DFT results

| Crystal | Symmetry | System | Theory | ΔE_sub [eV] |
|---|---|---|---|---|
| manganese carbodiimide | R-3m | Ge atom occupying a N lattice site, substituted fraction x = 1/16 | PET-OMat-S (machine-learned potential) | 3.81 |